{"compound": "CaMnFeSi2", "space_group": "I-4m2", "system": "Cr substituting for Fe, 1 in 5", "method": "r2SCAN", "electronic density of states near the Fermi level (within about 0.4 eV) [states/eV per atom]": 0.500, "near-EF spin polarization [%]": -17.30, "total magnetization of the cell [μ_B]": 21.21, "maximum local spin moment [μ_B]": 2.801}
{"compound": "Sc3Ni8In", "space_group": "R3m, #160", "system": "neutral nickel antisite on the scandium site (Ni_Sc) (next to 12 Ni and 4 Sc), 36-atom cell", "method": "HSE06", "remark": "doubtful: the average over energy may be far from the value at the Fermi level itself, and can even change the other way", "electronic density of states near the Fermi level (within about 0.4 eV) [states/eV per atom]": 0.512}
{"compound": "HfPt3Pd4", "space_group": "C2/m, #12", "system": "manganese substitutional on hafnium (Mn_Hf), 1 in 4", "method": "r²SCAN+rVV10", "electronic density of states near the Fermi level (within about 0.4 eV) [states/eV per atom]": 0.858, "near-EF spin polarization [%]": -0.73, "total magnetization of the cell [μ_B]": 5.569, "maximum local spin moment [μ_B]": 4.267}
{"compound": "Pt2AgTe3", "space_group": "P-3m1, #164", "method": "PBEsol", "electronic density of states near the Fermi level (within about 0.4 eV) [states/eV per atom]": 0.370, "GH [GPa]": 21.82, "Hill-averaged Young's modulus [GPa]": 58.74, "elastic tensor component C11 [GPa]": 109.4, "elastic tensor component C12 [GPa]": 46.14, "elastic tensor component C13 [GPa]": 49.61}
{"compound": "Ti2InN MAX phase", "system": "scandium substitutional on indium (Sc_In), 1 in 8", "method": "r²SCAN+SOC", "electronic density of states near the Fermi level (within about 0.4 eV) [states/eV per atom]": 0.551}
{"compound": "Sc2Rh5B2Si", "space_group": "P4/mbm, #127", "system": "nitrogen substitutional on boron (N_B), 1 in 8", "method": "r²SCAN+SOC", "electronic density of states near the Fermi level (within about 0.4 eV) [states/eV per atom]": 0.304}
{"compound": "Zr4Ti3N7", "space_group": "P-1, #2", "method": "HISS", "electronic density of states near the Fermi level (within about 0.4 eV) [states/eV per atom]": 0.286}
{"compound": "Sc5Si6", "space_group": "P2/m, #10", "system": "magnesium substitutional on scandium (Mg_Sc) (site 2 of 3), 1 in 20", "method": "HSE06", "electronic density of states near the Fermi level (within about 0.4 eV) [states/eV per atom]": 0.326}
{"compound": "Co4AsSb3", "space_group": "Pmm2, #25", "system": "bismuth substitutional on arsenic (Bi_As), 1 in 4", "method": "LDA", "electronic density of states near the Fermi level (within about 0.4 eV) [states/eV per atom]": 0.750}
{"compound": "Ca4Nb4SnGe3", "space_group": "Amm2, #38", "method": "HSE06", "electronic density of states near the Fermi level (within about 0.4 eV) [states/eV per atom]": 0.482}
{"compound": "Pt6CoAl2", "space_group": "Fmmm, #69", "method": "r2SCAN", "remark": "doubtful", "electronic density of states near the Fermi level (within about 0.4 eV) [states/eV per atom]": 0.419, "near-EF spin polarization [%]": -16.30}
{"compound": "HfPtAl", "space_group": "P-62m", "method": "rev-vdW-DF2", "remark": "doubtful: the cells may differ in a second way, such as a distortion that only some of them made, so their differences needn't come from the stated change", "electronic density of states near the Fermi level (within about 0.4 eV) [states/eV per atom]": 0.336}